exchange reaction AlH(CH$_{3}$)$_{2}$(g) + SiH$_{2}$I$_{2}$(g) → AlH(CH$_{3}$)I(g) + SiH$_{2}$ICH$_{3}$(g)
functional: transition-state theory with Eckart tunneling on CCSD(T)//ωB97X-D3(BJ)
remark: not checked against measurements; its basis overbinds saddles with such heavy atoms, so the barrier is probably too low
log₁₀[k$_{∞}$(100 °C)/(cm³ molec⁻¹ s⁻¹)]: -27.1
log₁₀[k$_{∞}$(200 °C)/(cm³ molec⁻¹ s⁻¹)]: -24.6
log₁₀[k$_{∞}$(300 °C)/(cm³ molec⁻¹ s⁻¹)]: -22.9
log₁₀[k$_{∞}$(400 °C)/(cm³ molec⁻¹ s⁻¹)]: -21.7

gas-phase reaction HfI4 + Si(OH)(OSiH3)3 → Hf(OSi(OSiH3)3)I3 + HI, second reactant: a molecular model of a lone silanol; surface modeled: silica
functional: transition-state theory with Eckart tunneling on PW6B95-D3(BJ)//ωB97X-D3(BJ)
remark: not checked against measurements; another of the model's groups binds in the highest saddle, which may lie too low; overstated, as the saddle lies below the reactants
log₁₀[k$_{∞}$(100 °C)/(cm³ molec⁻¹ s⁻¹)]: -14.1
log₁₀[k$_{∞}$(200 °C)/(cm³ molec⁻¹ s⁻¹)]: -14.8
log₁₀[k$_{∞}$(300 °C)/(cm³ molec⁻¹ s⁻¹)]: -15.2
log₁₀[k$_{∞}$(400 °C)/(cm³ molec⁻¹ s⁻¹)]: -15.5

gas-phase reaction RuO4 + SiH(OSiH3)3 → RuO2(OSi(OSiH3)3)(OH), second reactant: a molecular model of a hydride; surface modeled: silica
functional: transition-state theory with Eckart tunneling on ωB97M-V//ωB97X-D3(BJ)
remark: not checked against measurements
log₁₀[k$_{∞}$(100 °C)/(cm³ molec⁻¹ s⁻¹)]: -18.9
log₁₀[k$_{∞}$(200 °C)/(cm³ molec⁻¹ s⁻¹)]: -17.9
log₁₀[k$_{∞}$(300 °C)/(cm³ molec⁻¹ s⁻¹)]: -17.2
log₁₀[k$_{∞}$(400 °C)/(cm³ molec⁻¹ s⁻¹)]: -16.7

exchange reaction Ga(CH$_{3}$)$_{3}$(g) + SiH$_{2}$Cl$_{2}$(g) → GaH(CH$_{3}$)$_{2}$(g) + SiHCl$_{2}$CH$_{3}$(g)
functional: transition-state theory with Eckart tunneling on PBE0-D3(BJ)//ωB97X-D3(BJ)
remark: not checked against measurements
log₁₀[k$_{∞}$(100 °C)/(cm³ molec⁻¹ s⁻¹)]: -25.7
log₁₀[k$_{∞}$(200 °C)/(cm³ molec⁻¹ s⁻¹)]: -23.5
log₁₀[k$_{∞}$(300 °C)/(cm³ molec⁻¹ s⁻¹)]: -22.0
log₁₀[k$_{∞}$(400 °C)/(cm³ molec⁻¹ s⁻¹)]: -20.9

gas-phase protolysis Rh(C2H4)2Cp + CH3OH → Rh(C2H4)2(CH3O) + CpH
functional: transition-state theory with Eckart tunneling on PBE0-D3(BJ)//ωB97X-D3(BJ)
remark: the same calculation in ωB97M-V missed its lab check on rates
log₁₀[k$_{∞}$(100 °C)/(cm³ molec⁻¹ s⁻¹)]: -32.8
log₁₀[k$_{∞}$(200 °C)/(cm³ molec⁻¹ s⁻¹)]: -29.0
log₁₀[k$_{∞}$(300 °C)/(cm³ molec⁻¹ s⁻¹)]: -26.5
log₁₀[k$_{∞}$(400 °C)/(cm³ molec⁻¹ s⁻¹)]: -24.8

gas-phase reaction of PtCl2(CO) with SiH2Cl2 giving the oxidative-addition product Pt(SiH2Cl)Cl3(CO)
functional: transition-state theory with Eckart tunneling on CCSD(T)//ωB97X-D3(BJ)
remark: the same calculation in ωB97M-V missed its lab check on rates; part of the path wasn't followed, so the barrier may be higher; overstated, as the saddle lies below the reactants; may be far slower at low pressure; its basis overbinds saddles with such heavy atoms, so the barrier is probably too low
log₁₀[k$_{∞}$(100 °C)/(cm³ molec⁻¹ s⁻¹)]: -12.7
log₁₀[k$_{∞}$(200 °C)/(cm³ molec⁻¹ s⁻¹)]: -13.3
log₁₀[k$_{∞}$(300 °C)/(cm³ molec⁻¹ s⁻¹)]: -13.6
log₁₀[k$_{∞}$(400 °C)/(cm³ molec⁻¹ s⁻¹)]: -13.9

the gas-phase abstraction AlH(CH3)2 + NH2 → AlH(CH2)(CH3) + NH3
functional: transition-state theory with Eckart tunneling on r2SCAN-D4//ωB97X-D3(BJ)
remark: overstated, as the saddle lies below the reactants
log₁₀[k$_{∞}$(100 °C)/(cm³ molec⁻¹ s⁻¹)]: -9.2
log₁₀[k$_{∞}$(200 °C)/(cm³ molec⁻¹ s⁻¹)]: -9.2
log₁₀[k$_{∞}$(300 °C)/(cm³ molec⁻¹ s⁻¹)]: -9.3
log₁₀[k$_{∞}$(400 °C)/(cm³ molec⁻¹ s⁻¹)]: -9.6

vapor-phase ligand metathesis of AlCl3 with SiH2I2 giving AlCl2I and SiH2ClI
functional: transition-state theory with Eckart tunneling on PW6B95-D3(BJ)//ωB97X-D3(BJ)
remark: not checked against measurements
log₁₀[k$_{∞}$(100 °C)/(cm³ molec⁻¹ s⁻¹)]: -18.8
log₁₀[k$_{∞}$(200 °C)/(cm³ molec⁻¹ s⁻¹)]: -18.0
log₁₀[k$_{∞}$(300 °C)/(cm³ molec⁻¹ s⁻¹)]: -17.4
log₁₀[k$_{∞}$(400 °C)/(cm³ molec⁻¹ s⁻¹)]: -17.0